Simulation summary

IrH₃F₃ + AlH₃ → IrH₄F₂ + AlH₂F (gas-phase ligand exchange) / ωB97X-D3(BJ) (remark: a species has a lower, rearranged form; a species is a high-lying quartet, not what would really form) / entropy change of the reaction at 298 K and 1 bar 21.5 J/(mol K) / ZPE correction to ΔH_rxn -0.2 kJ mol⁻¹
the reaction Ir(MeCp)(cod)* → Ir(cyclo[CCH2CH2CHCHCH2CH2CH])(MeCp)* + H* on Ir(111) precovered with 3.7 N per nm², 1.61 nm² cell, cod: 1,5-cyclooctadiene / RPBE//rev-vdW-DF2 (remark: this method puts whole depositions too far uphill; an adsorbate's ring lies on the surface, and has nearly left its metal) / ΔE_r (each adsorbed species calculated separately) 0.03 eV
diamond cubic Si (Fd-3m), Au on Si's site next to interstitial C, in its lowest form at each charge / DD-r²SCAN (remark: the spin is unsure) / P_min (q = 0), lowest principal value of the elastic dipole tensor P_ij (P > 0 for expansion) -6.9 eV / intermediate eigenvalue of the elastic dipole tensor in charge state 0 (positive for lattice expansion) 4.3 eV / largest eigenvalue of the defect force-dipole tensor at charge 0 (positive when the defect expands the lattice) 15.4 eV
HBr adsorbed on the clean Nb(110) surface, coverage 0.81 per nm², reacted: split into Br (on Nb) and H (on Nb), 1 Br-H bond opened / vdW-DF2 (remark: the same calculation in r2SCAN+rVV10 missed its lab check; other products may be lower) / reactive adsorption energy relative to the gas-phase molecule (negative = exothermic) -3.26 eV
4H-silicon carbide (P6₃mc), B atom occupying a C lattice site paired with an As atom occupying a Si lattice site (BC–AsSi), 4H polytype, charge +1, spin 1/2, on the quasi-cubic site of C and the quasi-cubic site of Si, about C1 symmetry, nucleus: As with 3 C at 1.93 Å and 1 B at 1.94 Å, part of the defect, 1.94 Å from the atom with the most spin / DFT-HSE06 (remark: probably depends on the cell's size; the isotropic part lacks core polarization; in a test radical the isotropic part was over 25% off the all-electron value) / principal HFCC A(⁷⁵As), smallest in magnitude -44.0 MHz / principal HFCC A(⁷⁵As), intermediate in magnitude -46.4 MHz / ⁷⁵As principal hyperfine coupling constant of largest magnitude -49.7 MHz
unsupported (0001) nanosheet of 6 cation layers taken from the wurtzite polymorph of GaN (P6_3mc), 2×2 cell, with 4 × (NH2⁻ added on the positive face and H⁺ added on the negative face) per 35 Å² cell / r²SCAN+rVV10 (remark: not checked against measurements; unsure, as the film's gap is nearly or fully closed in r2SCAN+rVV10; sensitive to the arrangement of H) / electron potential energy in vacuum outside the positive polar surface minus that outside the negative one 3.55 eV
hydroxylated α-cristobalite SiO₂(101) (single silanols, 4.9 OH/nm²), O atom (in C10H24N3O3W; bonded to 2 O) of the adsorbed product of the step O-W(NtBu)2(NMe2)* + O3 → O-W(NtBu)2(NMeCH2-OOOH)* (earlier: W(NtBu)2(NMe2)2 binds at O-H and loses NMe2 as HNMe2), coverage 0.61 per nm² / r²SCAN ΔSCF on r²SCAN+rVV10 geometries (remark: not checked against measurements; the product may have lower forms; less sure, as electrons probably drifted into a level that the hole pulls down) / O 1s core-level shift relative to O bonded to 2 O in gas-phase O₃ -6.50 eV / core-hole screening contribution to the O 1s shift relative to O bonded to 2 O in the gas-phase O₃ molecule -2.29 eV
amorphous gallium zinc oxide with an atomic Ga:Zn ratio of 5:1, O atom (bonded to 3 Ga; to 2 Ga without the defect; 2.98 Å from the defect) at an O vacancy (charge +2; the missing O was bonded to 3 Ga; nearest metals Ga at 2.1 Å, Ga at 2.6 Å, Ga at 2.7 Å, Ga at 2.9 Å and Ga at 3.8 Å) / HSE06 on r²SCAN geometries (remark: such values missed their lab check; a learned potential made the glass; includes a lasting rearrangement of the glass) / ¹⁷O quadrupole coupling constant (C_Q) 6.44 MHz
the reaction TiCp2* + H* → Ti(Cp)* + CpH* on Si-terminated C49-TiSi2(021) (axes a < c < b) / r²SCAN+rVV10//rev-vdW-DF2 (remark: this method puts whole depositions too far uphill; the surface itself rearranges) / ΔE_r (each adsorbed species calculated separately) -0.68 eV
Ge(111), with one H on each top Ge atom, reaction Ge-H* + ZnEt2 → Ge-ZnEt* + C2H6 (ligand exchange on a hydrogen-ended surface), 1.25 nm² cell / r²SCAN+rVV10 (remark: not checked against measurements) / E_ads before reaction (negative = bound) -0.42 eV / reaction energy with both reactants and products at infinite separation -1.26 eV / E_rxn with the gaseous product still adsorbed, relative to the separated reactants -1.50 eV / E_des (product) 0.24 eV
the aqueous half-reaction [TeOF3(OH)2]⁻ + 2 H⁺ + 2 e⁻ ⇌ [TeF3(OH)2]⁻ + H2O / ωB97M-V/SMD//B3LYP-D4 with 12 explicit outer waters plus a DLPNO-CCSD(T) correction found without them (remark: the method's mean absolute error on like measurements is 0.08 V) / standard-state reduction potential referenced to SHE 1.05 V
gold (Fm3̄m), Ir solute substituting for Au at the 60° dislocation with Burgers vector 1/2⟨110⟩, Burgers vector 1/2⟨110⟩, line along ⟨110⟩, glide plane (111), one defect per 8.7 Å of line / DFT-PBEsol / shortest interatomic distance to Ir in the bulk crystal 2.85 Å / Löwdin charge of Ir in the bulk -0.25 e